DFT results

Task: estimate the an independent-particle absorption spectrum (r²SCAN+rVV10, shifted to HSE06's gap) result for the potassium copper sulfide KCuS (#62) (gap: HSE06, wavelength: 589, thickness: 500).
Answer: theoretical height of the onset of absorption above the band gap 0.04 eV, refractive index at 589 nm 2.07 and birefringence at 589 nm 0.490

Task: estimate the an independent-particle absorption spectrum (r²SCAN, shifted to HSE06's gap) result for the scandium gallium oxide ScGaO₃ (#185).
Answer: theoretical height of the onset of absorption above the band gap 0.23 eV, birefringence at 589 nm 0.021 and refractive index at 589 nm 2.00

Q: What does an independent-particle absorption spectrum (r²SCAN, shifted to HSE06's gap) give for the mercury zinc sulfide HgZn₂S₃ (#9)?
A: The theoretical height of the onset of absorption above the band gap is 0.03 eV.

Q: What does an independent-particle absorption spectrum (r²SCAN, shifted to HSE06's gap) give for TeSe₅ (#5)?
A: The theoretical height of the onset of absorption above the band gap is 0.05 eV, the birefringence at 589 nm is 1.755 and the refractive index at 589 nm is 5.25.

Task: estimate the an independent-particle absorption spectrum (r²SCAN, shifted to HSE06's gap) result for Ruddlesden-Popper Ba₂SnO₄ (gap: HSE06, wavelength: 589, thickness: 500).
Answer: theoretical height of the onset of absorption above the band gap 0.39 eV, refractive index at 589 nm 1.98 and birefringence at 589 nm 0.043

Task: estimate the an independent-particle absorption spectrum (r²SCAN, shifted to HSE06's gap) result for Au2(SeO3)2(SeO4) (Cmc21).
Answer: theoretical height of the onset of absorption above the band gap 0.59 eV, birefringence at 589 nm 0.257 and refractive index at 589 nm 2.09

Q: What does an independent-particle absorption spectrum (r²SCAN, shifted to HSE06's gap) give for Bi₂O₂(TeO₃) (#39) (gap: HSE06, wavelength: 589, thickness: 500)?
A: The theoretical height of the onset of absorption above the band gap is 0.26 eV, the refractive index at 589 nm is 2.29 and the birefringence at 589 nm is 0.061.
Experiment gives it a refractive index of 2.36 (smirnite, at 589 nm, middle principal value).

Task: estimate the an independent-particle absorption spectrum (r²SCAN, shifted to HSE06's gap) result for TaO(PO₄) (#62).
Answer: theoretical height of the onset of absorption above the band gap 0.04 eV, birefringence at 589 nm 0.059 and refractive index at 589 nm 1.83

Q: What does an independent-particle absorption spectrum (r²SCAN+rVV10, shifted to HSE06's gap) give for the silver magnesium indium telluride AgMgInTe₃ (#8)?
A: The theoretical height of the onset of absorption above the band gap is 0.23 eV, the birefringence at 589 nm is 0.549 and the refractive index at 589 nm is 3.03.

Task: estimate the an independent-particle absorption spectrum (r²SCAN+rVV10, shifted to HSE06's gap) result for the calcium mercury cadmium sulfide Ca₂HgCdS₄ (#121).
Answer: theoretical height of the onset of absorption above the band gap 0.13 eV, birefringence at 589 nm 0.064 and refractive index at 589 nm 2.33

Q: What does an independent-particle absorption spectrum (r²SCAN, shifted to HSE06's gap) give for Lu₂TeO₆ (#136)?
A: The theoretical height of the onset of absorption above the band gap is 0.32 eV, the birefringence at 589 nm is 0.084 and the refractive index at 589 nm is 1.95.

Q: What does an independent-particle absorption spectrum (r²SCAN+D4, shifted to HSE06's gap) give for Sb3AsTe6 (P21/m)?
A: The theoretical height of the onset of absorption above the band gap is 0.22 eV, the birefringence at 589 nm is 0.724 and the refractive index at 589 nm is 4.88.

Task: estimate the an independent-particle absorption spectrum (r²SCAN, shifted to HSE06's gap) result for CaGe₂O₅ (#55).
Answer: theoretical height of the onset of absorption above the band gap 0.22 eV, birefringence at 589 nm 0.068 and refractive index at 589 nm 1.87

Q: What does an independent-particle absorption spectrum (r²SCAN, shifted to HSE06's gap) give for BaGa₂SiS₆ (#1)?
A: The theoretical height of the onset of absorption above the band gap is 0.47 eV, the birefringence at 589 nm is 0.050 and the refractive index at 589 nm is 2.36.

Task: estimate the an independent-particle absorption spectrum (r²SCAN, shifted to HSE06's gap) result for Tl₂SeBr₄ (#139) (gap: HSE06, wavelength: 589, thickness: 500).
Answer: theoretical height of the onset of absorption above the band gap 0.99 eV, refractive index at 589 nm 2.39 and birefringence at 589 nm 0.504

Q: What does r²SCAN give for the strontium titanium oxide SrTi₂O₅ (#62) (gap: own, wavelength: 589, thickness: 500)?
A: The theoretical height of the onset of absorption above the band gap is 0.18 eV, the theoretical Kane energy of the transition across the least direct gap is 0.00 eV, the refractive index at 589 nm is 2.10 and the birefringence at 589 nm is 0.096.

Task: estimate the an independent-particle absorption spectrum (r²SCAN+rVV10, shifted to G0W0's gap) result for Ga₂GeTe (#122) (gap: G0W0, wavelength: 248, thickness: 500).
Answer: theoretical height of the onset of absorption above the band gap 0.10 eV, refractive index at 248 nm 2.32 and birefringence at 248 nm 0.178

Q: What does an independent-particle absorption spectrum (r²SCAN, shifted to HSE06's gap) give for trirutile MgSb₂O₆?
A: The theoretical height of the onset of absorption above the band gap is 0.77 eV, the birefringence at 589 nm is 0.080 and the refractive index at 589 nm is 1.92.
In experiments on it, the refractive index is 1.885 (bystromite, at 589 nm).

Task: estimate the an independent-particle absorption spectrum (r²SCAN, shifted to HSE06's gap) result for the cesium magnesium hydride CsMgH₃ (#166).
Answer: theoretical height of the onset of absorption above the band gap 0.76 eV, birefringence at 589 nm 0.003 and refractive index at 589 nm 1.86

Q: What does an independent-particle absorption spectrum (r²SCAN, shifted to HSE06's gap) give for BaZnGaF7 (P21/c) (gap: HSE06, wavelength: 589, thickness: 500)?
A: The theoretical height of the onset of absorption above the band gap is 0.97 eV, the refractive index at 589 nm is 1.51 and the birefringence at 589 nm is 0.012.

Task: estimate the an independent-particle absorption spectrum (r²SCAN, shifted to HSE06's gap) result for BaAg₂GeS₄ (#121).
Answer: theoretical height of the onset of absorption above the band gap 1.20 eV, birefringence at 589 nm 0.205 and refractive index at 589 nm 2.54

Task: estimate the an independent-particle absorption spectrum (r²SCAN, shifted to HSE06's gap) result for olivine-type Mg₂SnSe₄ (gap: HSE06, wavelength: 532, thickness: 500).
Answer: theoretical height of the onset of absorption above the band gap 0.06 eV, refractive index at 532 nm 2.84 and birefringence at 532 nm 0.220

Q: What does an independent-particle absorption spectrum (r²SCAN, shifted to HSE06's gap) give for kesterite Ag₂ZnGeS₄ (#82)?
A: The theoretical height of the onset of absorption above the band gap is 0.12 eV, the birefringence at 589 nm is 0.000 and the refractive index at 589 nm is 2.67.

Task: estimate the an independent-particle absorption spectrum (r²SCAN+rVV10, shifted to HSE06's gap) result for BiScSe3 (Pnma) (gap: HSE06, wavelength: 589, thickness: 500).
Answer: theoretical height of the onset of absorption above the band gap 0.40 eV, refractive index at 589 nm 3.84 and birefringence at 589 nm 0.214